Computed values

Formula & Space group & System & Theory & Surface energy [J/m^2] \\
\hline
zinc silicate & I$\bar{4}$2d, No. 122 & (110) surface & r²SCAN+rVV10 & 1.29 \\
ScHf & Pmma, No. 51 & (001) surface & DFT-r2SCAN & 1.42 \\